With r2SCAN, we obtain for the vacancy-mediated jump of one Ir solute atom into an adjacent vacant Cu site in Cu (Fm3̄m) (hop length 2.53 Å, hop vector (0, 0.5, 0.5) in units of the lattice vectors a, b, c) (remark: not checked against measurements) a migration barrier of 1.35 eV.

Calculations on the jump of one solute Nb atom into a neighboring Ru vacancy in Ru (P63/mmc) (2.64 Å jump with fractional vector 0.33, 0.67, 0.5) with RPBE (remark: not checked against measurements) yield a migration barrier of 0.94 eV.

With PBEsol, we obtain for the vacancy-mediated jump of one Pt solute atom into an adjacent vacant Ir site in Ir (Fm3̄m) (hop length 2.72 Å, hop vector (0, 0.5, 0.5) in units of the lattice vectors a, b, c) (remark: not checked against measurements) a migration barrier of 2.08 eV.